When VPd5 (space group Cmmm) is calculated with PBEsol+DMFT, the largest local d moment surviving at long times in the paramagnet is 1.116 μ_B, the max. instantaneous d moment is 2.172 μ_B and the m*/m_band is 1.695. When V4CN3 (space group P2/m, monoclinic) is calculated with PBEsol+DMFT, the largest local d moment surviving at long times in the paramagnet is 0.176 μ_B, the max. instantaneous d moment is 1.708 μ_B and the m*/m_band is 1.285.